DFT results

WC run on vanadium mononitride (space group No. 225), at 9 GPa finished: density of states at the Fermi level = 0.826 states/eV per atom, mean Fermi velocity = 4.713 10⁵ m/s